Simulation summary

Formula; System; Theory; Remark; Binding energy Eb of the molybdenum 3d5/2 level with respect to the Fermi energy after calibration to one experimental line [eV]; Mo 3d5/2 CLS relative to the substrate component [eV]
bare Mo(110) surface; "surface Mo atom (bonded to 10 Mo, and to Cl of the adsorbate; level with the adsorbate-free surface's top heavy atom; one of 8 alike) beside reacted MoCl5 (split into ClMo (on Mo) and 4 × Cl (on Mo)), adsorbate coverage of 0.89 per nm²"; PBEsol ΔSCF on r2SCAN+rVV10 geometries; "its lab check passed, but had no case like this; other products may be lower"; 227.63; -0.26